Calculated properties

Within HSE06 hybrid DFT, a neutral Ta-on-Nb antisite in TiTaNb [P3m1] (27-atom cell) is found to have a density of states N(E) averaged over approximately E_F ± 0.4 eV of 1.069 states/eV per atom.